Computed values

| Formula | Symmetry | System | Functional | Remark | top zone-centre optical mode [cm-1] |
|---|---|---|---|---|---|
| Cl3CoTl | P6_3/mmc | under biaxial strain of -1.6% in the (10-10) plane | PBEsol | without LO-TO splitting | 275 |
| YIn2GaN4 | Pmm2 | - | r2SCAN | without LO-TO splitting | 645 |
| Al2As2GaP | P3m1 | at a pressure of 4 GPa | r2SCAN | without LO-TO splitting | 452 |
| AuCu3InSn | P3m1 | - | PBEsol | without LO-TO splitting | 175 |
| C3TaTiW | Imm2 | - | SevenNet-l3i5 (machine-learned potential) | without LO-TO splitting | 654 |
| BiIn3Se6 | Pm | in the BiSb3Se6 lattice | r2SCAN+D3(BJ) | without LO-TO splitting | 207 |
| GeLi2Se3 | Imm2 | under biaxial strain of +2% in the (001) plane | PET-MAD-S 1.6+D3(BJ) (machine-learned potential) | without LO-TO splitting | 376 |
| Hg2SnGeAs4 | I-4 | - | r2SCAN | without LO-TO splitting | 249 |
| AsBaCu | P-6m2 | - | PBEsol | without LO-TO splitting | 191 |
| C4MoSiV2 | P3m1 | - | r2SCAN | without LO-TO splitting | 739 |
| Pd3S | Cmcm | - | MACE-MPA-0 (machine-learned potential) | without LO-TO splitting | 311 |
| Mo2S2SeTe | Cm | +1% biaxial strain in the (100) plane | rVV10 | without LO-TO splitting | 398 |
| Cs2Hg3Hf2S8 | P-1 | - | r2SCAN | without LO-TO splitting | 377 |
| MgSe3Zn2 | P-3m1 | - | MACE-MPA-0 (machine-learned potential) | without LO-TO splitting | 263 |
| AuNi2Sn | P4/mmm | - | HSE06 | without LO-TO splitting | 212 |
| SnPb2SiO8 | Cmmm | - | PBEsol | without LO-TO splitting | 714 |
| Ta3Ir5 | Amm2 | - | r2SCAN | without LO-TO splitting | 212 |
| KRhSe2 | R3m | +3% biaxial strain in the (0001) plane, other dimensions held | PET-OMAD-S (machine-learned potential) | without LO-TO splitting | 222 |
| Ag2MgSiTe4 | I-4 | - | PBEsol | without LO-TO splitting | 335 |
| Ge2Ni2PdTi | P4mm | - | SevenNet-0 (machine-learned potential) | without LO-TO splitting | 250 |
| Cd6SeTe5 | R3 | - | Stillinger-Weber (force field) | without LO-TO splitting | 227 |
| YAu2Si2 | I4/mmm | +6.75% shear strain between [110] and [001] | LDA | without LO-TO splitting | 511 |
| D022-MgAl3 | I4/mmm | - | PBEsol | without LO-TO splitting | 304 |
| RuZn2 | P4/mmm | - | LDA | without LO-TO splitting | 293 |